| Compound | Space group | System | Theory | Result |
|---|---|---|---|---|
| HfFeIn5 | Pmmm | - | PBEsol+DMFT | maximum PM-phase persistent d-shell moment 1.017 μ_B; maximum short-time (τ = 0) d-shell moment 1.980 μ_B |
| V3Ag2S6Te | P-62m, No. 189 | N substituting for S (4-fold site), 16.7% N | PBEsol+DMFT | maximum PM-phase persistent d-shell moment 0.378 μ_B; maximum short-time (τ = 0) d-shell moment 1.806 μ_B |
| Ni3SnSe4 | Amm2 | - | PBEsol+DMFT | maximum PM-phase persistent d-shell moment 0.423 μ_B; maximum short-time (τ = 0) d-shell moment 1.072 μ_B; mass enhancement factor 2.117 |
| Mn5Al8 | R3m | As substituting for Al (next to 9 Al and 3 Mn), 1 in 16 | PBEsol+DMFT | maximum PM-phase persistent d-shell moment 0.778 μ_B; maximum short-time (τ = 0) d-shell moment 2.105 μ_B |